Simulation summary

| Crystal | Space group | Functional | V/N [Å³/atom] |
|---|---|---|---|
| ZrZnInAl | Pmmm | HSE06 hybrid DFT | 18.4 |